Simulation summary

1. BaMgAsBr (P4/nmm): r2SCAN+SOC hole mass (harmonic mean over directions) 1.011 m_e